Simulation summary

| Crystal | Space group | Functional | Result |
|---|---|---|---|
| Zr2Fe3Co | R-3m | r2SCAN meta-GGA | B0 140 GPa |
| MnBr2·4H2O | P2_1/c | r2SCAN+U+rVV10 | highest spin moment in any atom-centred sphere 4.26 μ_B; min E(other magnetic orders) − min E(altermagnetic orders) -0.3 meV per magnetic atom |